First-principles data

crystal, symmetry, method, remark, net magnetization [μB/atom]
orthorhombic ordered In2Se2.5S0.5, Imm2, r2SCAN meta-GGA, -, 0.00
monoclinic TiFe14Co26Ni4Cu2Ga16Ge, Pm, r2SCAN meta-GGA, the magnetic order is undecided, 1.18